Calculated properties

4H-carborundum, complex formed by C-site O and Si-site Sc (OC–ScSi), 4H polytype, charge -1, on the C site with 4 Si at 1.88 to 1.90 Å and the Si site with 4 C at 1.88 to 1.89 Å by r2SCAN (remark: such values missed their lab check) -> initial-state ΔBE(C 1s) vs. defect-free crystal (single atom at r = 2.5 Å from defect center) -1.12 eV, C 1s core-electron binding energy shift ΔCEBE referenced to defect-free bulk (initial-state model, mean of 2 atoms at a distance of 2.9 Å from the defect centre) -1.26 eV, C 1s core-electron binding energy shift ΔCEBE referenced to defect-free bulk (initial-state model, mean of 2 atoms at a distance of 3.0 Å from the defect centre) -0.41 eV, initial-state ΔBE(C 1s) vs. defect-free crystal (single atom at r = 3.4 Å from defect center) -0.50 eV, C 1s core-electron binding energy shift ΔCEBE referenced to defect-free bulk (initial-state model, mean of 2 atoms at a distance of 3.6 Å from the defect centre) -0.21 eV